Formula & System & Theory & Remark & Result \\
\hline
H interstitial in low-density amorphous InGaZnO4 (4.75 g/cm³) & mean over samples, Fermi level at the conduction band minimum, against ½H2 & HSE06 (relaxed in HSE06) & a learned potential made the glass; not checked against measurements & minimum formation energy among the sites for charge +1 -0.96 eV; formation energy of the charge -1 defect at its most stable site, with only hydrides counted in the -1 state 0.09 eV \\
an O vacancy in amorphous Ga-Zn oxide (Ga:Zn = 2:1) & 168-atom sample no. 7, Fermi level at the conduction band minimum, against ½O2 & DFT-r2SCAN & a learned potential made the glass; not checked against measurements; corrected for the glass's own relaxation & minimum formation energy among the sites for charge +2 2.70 eV \\